{"formula": "orthorhombic CsRb3Au4O4", "sg": "Imm2, No. 44", "xc": "DFT (LDA)", "remark": "doubtful: it includes the strain energy of another functional's geometry", "energy of mixing from RbAuO and CsAuO in the I4/mmm structure [meV/atom]": 4.874}